PBEsol on HSE06 geometries run on h-BN (P63/mmc), Be on B's site next to Be on B's site, at the measured lattice, charge -1, spin 1/2, about C2 symmetry, nucleus: B with 3 N at 1.42 to 1.45 Å, 3.13 Å from the atom with the most spin finished: isotropic hyperfine parameter a for ¹¹B = -1.04 MHz, dipolar hyperfine coupling T of ¹¹B (A∥ = a_iso + 2T) = -0.56 MHz, nuclear quadrupole coupling constant of ¹¹B = 3.60 MHz, net unpaired spin inside the atomic Voronoi polyhedron = 0.005 electrons
PBEsol on HSE06 geometries run on wurtzite AlN (P63mc), B on Al's site next to B on Al's site, charge -1, spin 1/2, about C1 symmetry, nucleus: B with 3 N at 1.58 to 1.59 Å, part of the defect and with the most spin (remark: this charge is never the stable one) finished: isotropic hyperfine parameter a for ¹¹B = 78.4 MHz, dipolar hyperfine coupling T of ¹¹B (A∥ = a_iso + 2T) = 29.2 MHz, nuclear quadrupole coupling constant of ¹¹B = 0.34 MHz, net unpaired spin inside the atomic Voronoi polyhedron = 0.419 electrons
PBEsol on HSE06 geometries run on 3C-SiC (F-43m), B on C's site next to B on C's site, 3C polytype, charge -1, spin 1/2, about C2v symmetry, nucleus: B with 4 Si at 1.92 to 1.97 Å, part of the defect and with the most spin, mean of 2 alike finished: isotropic hyperfine parameter a for ¹¹B = 17.3 MHz, dipolar hyperfine coupling T of ¹¹B (A∥ = a_iso + 2T) = 14.6 MHz, nuclear quadrupole coupling constant of ¹¹B = 1.27 MHz, net unpaired spin inside the atomic Voronoi polyhedron = 0.208 electrons
DD-PBE0 on HSE06 geometries run on HfSiO4 (I41/amd), B on Si's site next to N on O's site, charge +3, spin 1/2, about C1 symmetry, nucleus: B with 4 O at 1.41 to 1.62 Å, part of the defect, 2.82 Å from the atom with the most spin finished: isotropic hyperfine parameter a for ¹¹B = 0.47 MHz, dipolar hyperfine coupling T of ¹¹B (A∥ = a_iso + 2T) = 0.96 MHz, nuclear quadrupole coupling constant of ¹¹B = -2.02 MHz, net unpaired spin inside the atomic Voronoi polyhedron = 0.000 electrons